Simulation summary

r2SCAN+rVV10 gives NO adsorbed on F-terminated Si(100)-(2×1) with one F per dimer atom (molecularly adsorbed at 0.85 per nm²) (remark: not checked against measurements; at best metastable, as a reacted form is lower in r2SCAN+rVV10) an adsorption energy (negative if bound) of -0.30 eV. LC-ωPBE-D3(BJ)/SMD//B3LYP-D4 with no outer waters predicts that the aqueous conversion of [Co(OH)(H2O)5]⁺ (octahedral, quartet) to [Co(OH)(H2O)4]⁺ (trigonal bipyramidal, quartet) (water in the balanced reaction taken as liquid) (remark: not checked against measurements) has a change in standard Gibbs free energy at 25 °C of -1.8 kJ mol⁻¹. LAK ΔSCF on r2SCAN geometries gives an O atom (bonded to 1 W at 1.85 Å and 1 Hf at 1.96 Å with an angle of 126°; 1.5 Å into the orthorhombic Hf0.5Zr0.5O2 from the electrode's outer plane that the polarization points away from) in a stack of orthorhombic Hf0.5Zr0.5O2 between W(001) electrodes with 6.0 more O per nm² (remark: atoms' shifts narrowly missed their lab check; one small model of the interface; the stack has a lower, rebuilt form; the oxide's binding energies are probably too high) an O 1s CEBE (zero at EF, scale calibrated to one measured line) of 530.07 eV. transition-state theory on r2SCAN-D4//PBE0-D3(BJ) gives the gas-phase reaction P(OEt)3 → P(OH)(OEt)2 + C2H4 (remark: not checked against measurements) a log10(k∞/s⁻¹) at 200 °C of -12.0, a log10(k∞/s⁻¹) at 300 °C of -7.5 and a log10(k∞/s⁻¹) at 400 °C of -4.4. PBEsol + dilute-defect thermodynamics with r2SCAN vibrations gives Vac_V in VAl₃ [I4/mmm, No. 139] (Al3Ti-type structure) (remark: the same calculation in r2SCAN missed its lab check on diffusion in compounds) a log₁₀ of the thermal-equilibrium defect concentration per lattice site at 400 °C at exact stoichiometry of -8.9, a log₁₀ of the thermal-equilibrium defect concentration per lattice site at 400 °C for an 0.2 at.% Al excess of -2.6 and a log₁₀ of the thermal-equilibrium defect concentration per lattice site at 400 °C for an 0.2 at.% V excess of -13.7. ωB97M-V//ωB97X-D3(BJ) gives gaseous CoCl(CO)2 (name: dicarbonylchlorocobalt) (remark: spin-contaminated) an E(anion//anion) − E(anion//neutral) of -0.31 eV. ωB97M-V//r2SCAN+rVV10 predicts that the reaction AlCl2* + F* → Al vacancy + AlFCl2(g) at a top Al atom (originally bonded to 3 F and 3 O) on F-terminated α-Al₂O₃(0001) (10.2 F/nm²) (1.37 nm² cell of a rebuilt version of the surface) (remark: not checked against measurements; a state may be metastable; the starting site has a lower form; the surface has many rebuilt forms, and lower ones may exist) has a desorption energy of the volatile etch product of 4.67 eV. rev-vdW-DF2 with spin-orbit coupling gives a 4-layer stack of BN in Ab Ca Ab Ba stacking (bottom-up stacking notation, uppercase anions) (remark: not checked against measurements) a theoretical VBM–CBM gap of 4.22 eV. B3LYP-D4/C-PCM gives the second transition state in the aqueous cleavage of the Si-O bond of Si(OH)2F-OSi(OH)3 (a cluster model of SiO2) by acid hydrolysis with H3O⁺ (3 further explicit waters, etchant at 1 mol/L, associative path; at this point: H transfer) a Si–O_LG distance (LG: leaving group) of 1.710 Å and an abs(ν_imag) of 396 cm⁻¹. r²SCAN predicts that monoclinic (P21/c) Hf0.5Zr0.5O2 with Mn on 9.38% of the cation sites and compensating vacancies on 4.69% of the O sites (stress-free, one quasi-random Zr15Hf14Mn3O61 cell) has an average clamped static dielectric constant of 18.3, a minimum principal value of the static relative permittivity tensor at fixed strain of 16.0, an intermediate principal static dielectric constant at constant strain of 19.1 and a largest principal static relative permittivity ε^S of 19.7. HSE06 gives a V_O-V_O pair in ZrHfO₄ [Pc, No. 7] (polar orthorhombic phase, Hf and Zr in alternate (001) planes, charge +1, spin 1/2, on the O site with 1 Hf and 2 Zr at a mean 2.11 Å and the O site with 2 Hf and 2 Zr at a mean 2.19 Å, about C1 symmetry, nucleus: Zr with 5 O at 2.03 to 2.29 Å, 3.93 Å from the atom with the most spin) (remark: the isotropic part lacks core polarization) a Zr-91 spin-dipolar hyperfine constant A_dip (A∥ = A_iso + 2A_dip) of -9.70 MHz. PBEsol ΔSCF on r2SCAN+rVV10 geometries gives a W atom (bonded to 6 F, and to N of the surface) of intact adsorbed WF6 on bare TiN(100) (coverage 0.86 per nm²) (remark: not checked against measurements; less sure for a transition metal in a compound) a XPS chemical shift of W 4f7/2 vs. W bonded to 6 F in WF₆(g) (adsorbate-free surface work function added) of -8.58 eV. ωB97M(2) with measured sublimation enthalpies gives the reaction MoH2Cp2(g) + 4/3 (CH3)2NNH2(g) → Mo(s) + 2 cyclo[CH2CH2CH2CHCH](g) + 4/3 CH3NCH2(g) + 2/3 N2(g) (remark: the same calculation in ωB97M-V missed its lab check) a heat of reaction at 298 K (ΔH) of -1.83 eV. r2SCAN-D4//ωB97X-D3(BJ) predicts that the gas-phase dissociative ionization e⁻ + Ru(acac)2(CO)2 → Ru(acac)(CO)2 + acac⁺ (rearranged) + 2 e⁻ (acac: acetylacetonato) (remark: not checked against measurements) has a thermochemical threshold at 0 K of 11.70 eV. PBE0-D3(BJ)//ωB97X-D3(BJ) gives the gas-phase dissociative electron attachment e⁻ + HNEt2 → CH3CH2NHCH2⁻ + CH3 (parent molecule: diethylamine) (remark: not checked against measurements) a thermochemical threshold at 0 K of 3.87 eV. transition-state theory on r2SCAN+rVV10 gives the reaction Hf(NEtMe)4 → Hf(NEtMe)3* + NEtMe* (Hf(NEtMe)4 = tetrakis(ethylmethylamido)hafnium) at a full inhibitor layer of acetylacetone (enol) (bound by Hacac → C5H7O2* + ½ H2; 2.7 per nm²) on clean Cu(111) (1.48 nm² slab cell, gas phase at 10 Pa) (remark: not checked against measurements; a product has no bond to the surface, and might desorb; from a constrained structure, not a true saddle; includes a rearrangement of the surface; the inhibitors move aside, over an unknown barrier; the top may be a constrained point on the way into the layer; with estimated vibrations) a lg(r_net / s⁻¹) per site, competing pathways excluded, T = 150 °C of -2.2, a lg(r_net / s⁻¹) per site, competing pathways excluded, T = 250 °C of -2.6 and a lg(r_net / s⁻¹) per site, competing pathways excluded, T = 350 °C of -3.2.